Computed values

Q: What does WC give for the (110) surface of Y4AgZn (P4/mmm) (5.0 Å film)?
A: The electronic DOS in a window of about ±0.2 eV centered on the Fermi energy is 1.310 states/eV per atom.

Task: estimate the GGA-PBEsol result for the V_{In}[0] defect (site 1 of 2) in rhombohedral CsLaIn₂Br₆ (cesium lanthanum indium bromide) (R3) (30 atoms/cell) (remark: doubtful: the moment doesn't fit the electron count, so bands are partly filled on this k-mesh).
Answer: total spin magnetic moment of the cell 0.570 Bohr magnetons and largest on-site spin moment 0.085 Bohr magnetons

Task: estimate the GGA-PBEsol result for Ti3Cu3S8 (R-3m).
Answer: electronic DOS in a window of about ±0.4 eV centered on the Fermi energy 0.413 states/eV per atom, modulus of rigidity (Hill average) 28.51 GPa, polycrystalline Young's modulus (Hill) 78.18 GPa, single-crystal elastic constant C11 149.4 GPa, single-crystal elastic constant C12 71.72 GPa and single-crystal elastic constant C13 76.87 GPa

Task: estimate the GGA-PBEsol result for tetragonal ordered Sr₁.₅Ca₀.₅Zn (110) (P4/mmm) (5.5 Å slab) (remark: doubtful).
Answer: electronic DOS in a window of about ±0.2 eV centered on the Fermi energy 0.885 states/eV per atom

Task: estimate the GGA-PBEsol result for trigonal Hf₂CrN₃ (hafnium chromium nitride) (P-3m1).
Answer: electronic DOS in a window of about ±0.4 eV centered on the Fermi energy 0.269 states/eV per atom, spin polarisation near the Fermi level -32.27 % and largest on-site spin moment 1.831 Bohr magnetons

Task: estimate the r2SCAN+D3(BJ) result for the (100) surface of K2PdS2 (Immm) (5.4 Å film) (remark: doubtful).
Answer: WF 2.7 eV

Q: What does GGA-PBEsol give for rhombohedral LaLuO₃ (lanthanum lutetium oxide) (R-3)?
A: The cell volume per atom is 15 A^3/atom.

Task: estimate the vdW-DF-C09 result for tetragonal PH₄I (P4/nmm).
Answer: cell volume per atom 14 A^3/atom

Task: estimate the r²SCAN result for the Ir_{In} defect in chalcopyrite CuInS₂ (1-in-10 replacement).
Answer: a 5.523 Å, lattice parameter c 10.93 Å, avg. dopant–NN distance (4 neighbors) 2.297 Å and relative change in volume per atom -1.713 %

Q: What does optB88-vdW give for Mo substituting for V in ZrV2B2 (I4/mmm) (1 in 10) (remark: doubtful: it includes the strain energy of another functional's geometry)?
A: The substitutional energy is 0.2 eV.

Q: What does rVV10 give for Mo substituting for Ge in GeSb2Te4 (R3m) (1 in 4) (remark: doubtful: the moment doesn't fit the electron count, so bands are partly filled on this k-mesh)?
A: The total spin magnetic moment of the cell is 3.001 Bohr magnetons and the largest on-site spin moment is 2.155 Bohr magnetons.

Task: estimate the HSE result for CaPdAg (Imma).
Answer: cell volume per atom 21 A^3/atom

Q: What does r²SCAN give for tetragonal Fe-Ir compound Fe₅Ir (P4/mmm)?
A: The a is 2.913 Å, the lattice parameter c is 8.738 Å, the theoretical density is 10.56 g cm⁻³, the mean nearest-neighbour distance is 2.509 Å and the minimum interatomic distance is 2.492 Å.

Q: What does r²SCAN give for the Cuᵢ[0] defect in orthorhombic ordered In₀.₂₅Ga₀.₇₅As₀.₇₅Sb₀.₂₅ (Amm2) (vs. pure elements, 32 atoms/cell) (remark: doubtful)?
A: The energy of formation is 1.9 eV.

Q: What does GGA-PBEsol give for double perovskite Ba₂HoNbO₆ (110) (5.9 Å slab)?
A: The computed band gap is 0.6 eV.

Q: What does optB88-vdW give for monoclinic Y₃SnTe₂ (yttrium tin telluride) (C2/c)?
A: The electronic DOS in a window of about ±0.4 eV centered on the Fermi energy is 0.337 states/eV per atom.